(110) orthorhombic Rb2Ni3S4 surface in Fmmm, #69, 7.5 Å film
functional: HISS
net spin moment: 0.15 μ_B/atom

triclinic SmLu3S8 in P1, #1
functional: GGA-PBEsol
net spin moment: 0.43 μ_B/atom

tetragonal Co3Pt4Ni in I4/mmm, #139
functional: HSE
remark: doubtful: the run may have ended in a false, metastable or unconverged electronic or spin state
net spin moment: 1.14 μ_B/atom

tetragonal BaMn2Bi2 in I4/mmm, #139
functional: r²SCAN
remark: not the ground state
net spin moment: 1.74 μ_B/atom